First-principles data

Sn<sub>3</sub>S<sub>4</sub>Se<sub>2</sub> (space group P-3m1, No. 164) by PBE+D3(BJ) => bulk modulus 35 GPa
Hf<sub>2</sub>ZrMoN<sub>4</sub> (space group P-6m2, No. 187), P-6m2 chemical order, 14% hetero-pairs by PET-OMAD-S (machine-learned potential) => bulk modulus 256 GPa
Ru (space group Fm-3m, No. 225) by r2SCAN => bulk modulus 333 GPa; vs experiment: Ru (P63/mmc): bulk modulus = 320.8 GPa (300 K)
hcp Fe (space group P63/mmc) by LDA => bulk modulus 349 GPa; vs experiment: Fe (phase not stated): bulk modulus = 168 GPa (single crystal, 77 K, from single-crystal elastic constants)
HgS (space group P6<sub>3</sub>mc, No. 186), initial symmetry P63mc, configuration 1 by r2SCAN => bulk modulus 58 GPa; vs experiment: HgS (cinnabar, P3121): bulk modulus = 19.4 GPa (diamond-anvil powder XRD)
LiZnAsO4 (space group I-4) by PET-OMat-S (machine-learned potential) => bulk modulus 54 GPa
YAlN2 (space group P4/mmm) by PBE => bulk modulus 174 GPa
Li<sub>2</sub>CdSnS<sub>4</sub> (space group I-42m, No. 121) by PBEsol+D3 => bulk modulus 45 GPa